Computed values

Mn_Ni at the CSL interface between NiAl(110) and bilayer graphene, 1 solute per 1.04 nm², 9:20 surface-cell coincidence, twist 30°, graphene strain 0.8% and -1.2% by rev-vdW-DF2 (remark: not checked against measurements; an idealized interface, with no sites tried inside the graphene) => E_seg at the most stable segregation site, relative to a substitutional site in bulk NiAl (negative if bound) -0.14 eV
substitutional Co at the Ni site of the Σ5 (210)[001] symmetric tilt grain boundary in CsCl-type NiAl, segregation site: most compressed Ni, boundary area per solute atom = 0.73 nm² by r2SCAN (remark: not checked against measurements) => energy change on moving the solute from a substitutional site in bulk NiAl to the segregation site 0.14 eV
W_Al substitutional defect at the coincidence interface between NiAl(110) and O-terminated SiO2(0001) (α-quartz), one solute per 1.74 nm² of interface, lattice-matched at 15:8 surface cells with a 30° twist, mismatch strain of 2.9% and 0.8% taken up by SiO2 by RPBE (remark: not checked against measurements; an idealized interface, with no sites tried inside the SiO2; the partner has distorted) => E_seg at the most stable segregation site, relative to a substitutional site in bulk NiAl (negative if bound) -0.68 eV
Ti on Ni sites at the coincidence-matched interface of N-terminated wurtzite AlN(000-1) with NiAl(110), one solute per 0.93 nm² of interface, lattice-matched at 8:11 surface cells with a 12.4° twist, mismatch strain of 3.7% and -2.7% taken up by AlN by r2SCAN (remark: not checked against measurements; an idealized interface, with no sites tried inside the AlN) => E_seg at the most stable segregation site, relative to a substitutional site in bulk NiAl (negative if bound) -2.09 eV